bare monoclinic HfO2(001), surface Hf atom (bonded to 6 O, and to Cl of the adsorbate; 1.1 Å below the adsorbate-free surface's top heavy atom; one of 2 alike) beside intact adsorbed AlCl3, coverage 0.95 per nm² by r²SCAN on r²SCAN+rVV10 geometries (remark: the surface is metastable, as it has a lower form; at best metastable, as a reacted form is lower) => ground-state QTAIM charge of Hf 2.61 e, atoms-in-molecules (AIM) charge on Hf with the core vacancy present and its charge counted 2.74 e